## rutile SnO2 [P42/mnm], at 12 GPa
PBEsol results
change in volume: -5.415 %